When the gas-phase reaction Al(CH3CH(CH2)CH3)Br2 → Al(CH3CH(CH2)CH3)Br + Br is calculated with ωB97M-V//PBE0-D3(BJ) (remark: not checked against measurements), the reaction enthalpy at 298 K is 422.6 kJ/mol. When an O atom (bonded to 1 In and 2 Ga at 1.88 to 2.13 Å) (the higher in coupling of 2 such) in amorphous In-Ga oxide (In:Ga = 1:5) (defect-free, quenched sample 2) is calculated with LAK on r2SCAN geometries (remark: such values missed their lab check; a learned potential made the glass), the quadrupole coupling C_Q of ¹⁷O is 6.02 MHz. We ran RPBE//rev-vdW-DF2 on the reaction RhCp(CO)2* → Rh(CO)2* + (Cp)* on Rh(111) precovered with 12.7 H per nm² (1.57 nm² cell) (remark: DFT didn't follow the whole path) and found that its activation barrier from the adsorbed reactant is 0.92 eV and its energy of the transition state relative to the gas-phase reactant is 0.20 eV. We ran PBEsol on the band of the Hf-O stretch of OH bonded to Hf (one mode per cell) at the reacting site before the step Hf-O-H* + SiH3(NiPr2) → Hf-O-SiH3* + HNiPr2 (earlier: HfCl4 binds at O-H and loses Cl as HCl, then H2O replaces the grafted group's Cl with OH, releasing HCl (three times)) on α-cristobalite SiO2(101) surface with 4.9 single silanol groups per nm² (slab model with a cell area of 1.6 nm²) (remark: not checked against measurements; less sure, as it couples to atoms that were held) and found that its infrared intensity (per cell, field normal to the surface) is 71 km/mol. We ran HSE06 on a Hf interstitial defect (Hf_i) in c-Si (μ_tot(q = +1) = 3 μB, μ_tot(q = 0) = 2 μB) (remark: the spin is unsure; such barriers missed their lab check, and real ones can be far lower) and found that its Marcus capture barrier (electron capture at charge +1) is 0.17 eV and its classical capture barrier from the configuration-coordinate curves (hole capture at charge 0) is 2.41 eV. When Si on B's site next to interstitial H in BN in F-43m (in its lowest form at each charge) is calculated with DD-r2SCAN (remark: the pair may not be bound; not checked against measurements), the lowest principal value of the elastic dipole (positive if it expands the crystal) (charge +2, Fermi level at the valence band top) is 21.9 eV, the middle principal value of the elastic dipole (positive if it expands the crystal) (charge +2, Fermi level at the valence band top) is 23.2 eV and the highest principal value of the elastic dipole (positive if it expands the crystal) (charge +2, Fermi level at the valence band top) is 42.6 eV. We ran r2SCAN-D4/SMD//B3LYP-D4 on the aqueous cleavage of the Si-O bond of Si(OH)3-OHf(OH)3 (a cluster model of a silicate of Hf) by HF with H3O⁺ (3 further explicit waters, etchant at 1 mol/L, its parts already together, associative path) (remark: this method missed its lab check; the change with temperature is unreliable; the metal has fewer neighbors than in many solids, so may react far more easily than its film; the metal may hold too few waters; forms with a further bridge, which can be much lower, were left out) and found that its log10 of the Eyring rate per bond in s⁻¹ (80 °C, 1 mol/L of preassociated etchant) is 4.4. We ran ωB97X-D3(BJ) on gaseous MnMe⁻ (sextet, anion of: methylmanganese) and found that its Mn-C distance is 2.167 Å. We ran HSE06 on interstitial O2 in a-InGaZnO with In:Ga:Zn = 1:3:2 (site by a void, relaxed structure for q = 0: triplet O2, zero metal coordination on each O) (remark: a learned potential made the glass; not checked against measurements, and a related check on crystals missed; one site in one model) and found that its effective correlation energy U is 0.28 eV. When (CH3)3CNH2_ads → (CH3)3CNH_ads + H_ads on silicon-terminated TaSi2(10-12) is calculated with harmonic transition-state theory on rev-vdW-DF2 (remark: this method missed its lab check on barriers), the log10 of the forward rate constant in s⁻¹ (200 °C) is 4.9, the log10 of the forward rate constant in s⁻¹ (300 °C) is 6.3, the log10 of the forward rate constant in s⁻¹ (400 °C) is 7.3, the log10 of the backward rate constant in s⁻¹ (300 °C, per site at unit coverages) is -0.3 and the log10 of the reaction probability per collision from the gas (300 °C) is -1.5. When an O atom (bonded to 1 In and 2 Zn; to 1 In and 3 Zn without the defect; 1.70 Å from the defect) at an O vacancy holding two H (charge +2; as one H on metal and a hydroxyl; the missing O was bonded to 2 In and 2 Zn; nearest metals Zn at 1.9 Å, In at 2.0 Å, In at 2.3 Å, Zn at 3.0 Å and Zn at 3.5 Å) in non-crystalline In-Zn oxide of metal composition In:Zn = 1:2 is calculated with LAK on r2SCAN geometries (remark: such values missed their lab check; a learned potential made the glass), the quadrupole coupling C_Q of ¹⁷O is 4.29 MHz. When an O atom (bonded to 2 In, 1 Ga and 1 Zn at 1.98 to 2.15 Å) in amorphous InGaZnO4 (defect-free, quenched sample 1) is calculated with r2SCAN with semicore states (remark: such values missed their lab check; a learned potential made the glass), the quadrupole coupling C_Q of ¹⁷O is 1.77 MHz.